At the LAK on r2SCAN geometries level, a Ga atom (bonded to 4 O; 1.99 Å from the defect) at an O vacancy holding one H (charge +1; as H on metal; the missing O was bonded to 3 Ga; nearest metals Ga at 1.7 Å, Ga at 1.9 Å, Ga at 2.0 Å, Zn at 3.5 Å and Zn at 3.5 Å) in a-InGaZnO (In:Ga:Zn = 1:3:2) (remark: such values missed their lab check; a learned potential made the glass) shows a quadrupole coupling C_Q of ⁷¹Ga of 28.3 MHz.